{"compound": "InCuAu", "system": "film with its surfaces parallel to the (001) planes, ~14 Å thick, indexed on the ordered crystal's axes, outermost In replaced by Pd", "method": "r²SCAN", "work function [eV]": 5.0}
{"compound": "Ba2SeTe", "space_group": "P4/mmm", "system": "(110) surface, 10.1 Å film", "method": "HSE06", "nearest-neighbor distance averaged over all atoms [Å]": 3.340, "extent of the slab's atomic coordinates along the surface normal [Å]": 7.093, "minimum nearest-neighbour distance [Å]": 3.223}
{"compound": "USbTe", "space_group": "P4/nmm, No. 129", "system": "neutral antimony on the tellurium site, 24 atoms per supercell", "method": "PBEsol", "average DOS within approximately ±0.4 eV of the Fermi level [states/eV per atom]": 2.152, "spin polarization ratio near the Fermi energy [%]": 85.17, "total spin moment per cell [μB]": 19.41, "maximum local spin moment [μB]": 2.267}
{"compound": "Hf3SnO8", "space_group": "P2", "method": "HSE06", "a [Å]": 4.879, "unit-cell edge length b [Å]": 5.729, "lattice parameter c [Å]": 5.221}
{"compound": "Au3RhHf2", "space_group": "P4mm, No. 99", "method": "HISS", "average DOS within approximately ±0.4 eV of the Fermi level [states/eV per atom]": 0.308}
{"compound": "FeRhS4", "space_group": "P21/c", "system": "(010) surface, 11.0 Å film", "method": "PBEsol", "magnetic moment [μB per atom]": 0.0}
{"compound": "Y3Sc2", "space_group": "C2/c", "method": "N12", "average DOS within approximately ±0.2 eV of the Fermi level [states/eV per atom]": 1.922}
{"compound": "Sn3Pt4MgCa2", "space_group": "P-4m2, No. 115", "system": "neutral tin on the platinum site (site 2 of 3), vs. pure elements, 30 atoms/cell", "method": "PBEsol", "defect formation energy [eV]": 1.2}
{"compound": "ordered Cd0.625Hg0.375Se0.75Te0.25", "space_group": "P1, No. 1", "system": "neutral mercury monovacancy (next to 4 Se), vs. pure elements, 32 atoms/cell", "method": "r²SCAN", "defect formation energy [eV]": 2.3}
{"compound": "AlAg2", "space_group": "Cm, No. 8", "system": "(010) surface, thickness t = 7.3 Å", "method": "PBEsol", "work function [eV]": 4.4}
{"compound": "ordered Fr4Hf0.5Zr0.5Te4", "space_group": "Amm2, No. 38", "method": "PBEsol", "volume per atom [A^3/atom]": 51}
{"compound": "Fe3Ti2Sc", "space_group": "P4/mmm, No. 123", "system": "tantalum replacing titanium, 1-in-8 replacement", "method": "r²SCAN", "average DOS within approximately ±0.4 eV of the Fermi level [states/eV per atom]": 0.500}